Computed values

## 4H-SiC (P63mc), (Sc_{Si} + Ga_{Si}) complex, 4H polytype, charge -1, spin 1/2, on the hexagonal site of Si and the quasi-cubic site of Si, about Cs symmetry, nucleus: Si with 4 C at 1.87 to 1.89 Å, 4.51 Å from the atom with the most spin, mean of 2 alike
r²SCAN on HSE06 geometries results
Voronoi spin population of the atom: 0.008 electrons

## monoclinic HfO2 (P21/c), Nb on Hf's site next to Sc on Hf's site, charge -1, spin 1/2, about C1 symmetry, nucleus: Hf with 7 O at 2.05 to 2.25 Å, 3.4 Å from the atom with the most spin
HSE06 results
Voronoi spin population of the atom: 0.006 electrons
Nd↑ − Nd↓ in the atom's PAW sphere: 0.005 electrons